Calculated properties

Crystal, Symmetry, Case, Theory, Result
Zr2Mn3Fe, Ama2, "double counting: fixed, bands: r2scan, kelvin: 600", "r2SCAN+DMFT at 600 K with a fixed double counting, paramagnetic", PM-state E_gap (DMFT) 0.0 eV; largest screened local moment along one axis from paramagnetic DMFT 1.14 Bohr magnetons; maximum root-mean-square z component of the instantaneous local moment in DMFT 2.38 Bohr magnetons
Cr2Mn4GeSiC2, I-42m, -, "r2SCAN+DMFT at 600 K with a fixed double counting, paramagnetic", PM-state E_gap (DMFT) 0.0 eV; DMFT local moment μ_loc (instantaneous) 2.25 Bohr magnetons; DMFT persistent local moment 1.17 Bohr magnetons
PdTe5, P2/m, -, "PBEsol+DMFT at 600 K with a fixed double counting, paramagnetic", PM-state E_gap (DMFT) 0.0 eV; mass enhancement m*/m from DFT+DMFT 1.01; DMFT Sommerfeld coefficient Cel/T per formula unit 5.9 mJ/(mol K²); maximum root-mean-square z component of the instantaneous local moment in DMFT 0.80 Bohr magnetons; largest screened local moment along one axis from paramagnetic DMFT 0.02 Bohr magnetons
TaNb2C3, C2/m, -, "r2SCAN+DMFT at 600 K with a fixed double counting, paramagnetic", PM-state E_gap (DMFT) 0.0 eV; mass enhancement m*/m from DFT+DMFT 1.04; DMFT Sommerfeld coefficient Cel/T per formula unit 4.2 mJ/(mol K²); maximum root-mean-square z component of the instantaneous local moment in DMFT 1.64 Bohr magnetons; largest screened local moment along one axis from paramagnetic DMFT 0.08 Bohr magnetons
Hf25Zr6FeC32, Pm-3m, "double counting: fixed, bands: r2scan, kelvin: 600", "r2SCAN+DMFT at 600 K with a fixed double counting, paramagnetic", PM-state E_gap (DMFT) 0.0 eV; largest screened local moment along one axis from paramagnetic DMFT 1.18 Bohr magnetons; maximum root-mean-square z component of the instantaneous local moment in DMFT 1.94 Bohr magnetons
ScTi4Co3Pd12, R3m, "double counting: fixed, bands: pbesol, kelvin: 600", "PBEsol+DMFT at 600 K with a fixed double counting, paramagnetic", PM-state E_gap (DMFT) 0.0 eV; mass enhancement m*/m from DFT+DMFT 1.80; DMFT Sommerfeld coefficient Cel/T per formula unit 83.7 mJ/(mol K²); largest screened local moment along one axis from paramagnetic DMFT 0.72 Bohr magnetons; maximum root-mean-square z component of the instantaneous local moment in DMFT 1.62 Bohr magnetons
La20Mn8AgC12Sb7, Fm-3m, "double counting: fixed, bands: pbesol, kelvin: 600", "PBEsol+DMFT at 600 K with a fixed double counting, paramagnetic", PM-state E_gap (DMFT) 0.0 eV; mass enhancement m*/m from DFT+DMFT 2.02; DMFT Sommerfeld coefficient Cel/T per formula unit 220.5 mJ/(mol K²); largest screened local moment along one axis from paramagnetic DMFT 1.18 Bohr magnetons; maximum root-mean-square z component of the instantaneous local moment in DMFT 2.23 Bohr magnetons
Cr3GeC, Cmcm, "j: 0.57, double counting: fixed, bands: pbesol, kelvin: 600", "PBEsol+DMFT at 600 K with J = 0.57 eV and a fixed double counting, paramagnetic", PM-state E_gap (DMFT) 0.0 eV; mass enhancement m*/m from DFT+DMFT 1.60; DMFT Sommerfeld coefficient Cel/T per formula unit 25.3 mJ/(mol K²); largest screened local moment along one axis from paramagnetic DMFT 0.80 Bohr magnetons; maximum root-mean-square z component of the instantaneous local moment in DMFT 2.07 Bohr magnetons
Fe7As17, C2/m, "double counting: fixed, bands: r2scan, kelvin: 600", "r2SCAN+DMFT at 600 K with a fixed double counting, paramagnetic", PM-state E_gap (DMFT) 0.0 eV; largest screened local moment along one axis from paramagnetic DMFT 0.59 Bohr magnetons; maximum root-mean-square z component of the instantaneous local moment in DMFT 1.71 Bohr magnetons
HfMn2H2, I-4, "double counting: fixed, bands: r2scan, kelvin: 600", "r2SCAN+DMFT at 600 K with a fixed double counting, paramagnetic", PM-state E_gap (DMFT) 0.0 eV; largest screened local moment along one axis from paramagnetic DMFT 1.91 Bohr magnetons; maximum root-mean-square z component of the instantaneous local moment in DMFT 2.71 Bohr magnetons
MnCu3Al4, R-3m, "double counting: fixed, bands: pbesol, kelvin: 600", "PBEsol+DMFT at 600 K with a fixed double counting, paramagnetic", PM-state E_gap (DMFT) 0.0 eV; largest screened local moment along one axis from paramagnetic DMFT 3.57 Bohr magnetons; maximum root-mean-square z component of the instantaneous local moment in DMFT 3.71 Bohr magnetons
Fe2Rh3Si, P-3m1, "double counting: fixed, bands: r2scan, kelvin: 600", "r2SCAN+DMFT at 600 K with a fixed double counting, paramagnetic", PM-state E_gap (DMFT) 0.0 eV; largest screened local moment along one axis from paramagnetic DMFT 2.80 Bohr magnetons; maximum root-mean-square z component of the instantaneous local moment in DMFT 2.96 Bohr magnetons
NiPd2, I4/mmm, "double counting: fixed, bands: pbesol, kelvin: 600", "PBEsol+DMFT at 600 K with a fixed double counting, paramagnetic", PM-state E_gap (DMFT) 0.0 eV; mass enhancement m*/m from DFT+DMFT 1.90; DMFT Sommerfeld coefficient Cel/T per formula unit 33.9 mJ/(mol K²); largest screened local moment along one axis from paramagnetic DMFT 0.60 Bohr magnetons; maximum root-mean-square z component of the instantaneous local moment in DMFT 1.08 Bohr magnetons
InVMo2Se6, P3m1, "double counting: fixed, bands: pbesol, kelvin: 600", "PBEsol+DMFT at 600 K with a fixed double counting, paramagnetic", PM-state E_gap (DMFT) 0.0 eV; mass enhancement m*/m from DFT+DMFT 1.50; DMFT Sommerfeld coefficient Cel/T per formula unit 8.1 mJ/(mol K²); largest screened local moment along one axis from paramagnetic DMFT 0.70 Bohr magnetons; maximum root-mean-square z component of the instantaneous local moment in DMFT 2.01 Bohr magnetons
KBa5Ni6O18, P-62m, "double counting: following, bands: r2scan, kelvin: 600", "r2SCAN+DMFT at 600 K, paramagnetic", PM-state E_gap (DMFT) 0.0 eV; mass enhancement m*/m from DFT+DMFT 1.02; DMFT Sommerfeld coefficient Cel/T per formula unit 73.3 mJ/(mol K²); largest screened local moment along one axis from paramagnetic DMFT 0.05 Bohr magnetons; maximum root-mean-square z component of the instantaneous local moment in DMFT 1.17 Bohr magnetons
Nb7S8, P3m1, -, "PBEsol+DMFT at 600 K with a fixed double counting, paramagnetic", PM-state E_gap (DMFT) 0.0 eV; mass enhancement m*/m from DFT+DMFT 1.15; DMFT Sommerfeld coefficient Cel/T per formula unit 27.3 mJ/(mol K²); maximum root-mean-square z component of the instantaneous local moment in DMFT 1.70 Bohr magnetons; largest screened local moment along one axis from paramagnetic DMFT 0.22 Bohr magnetons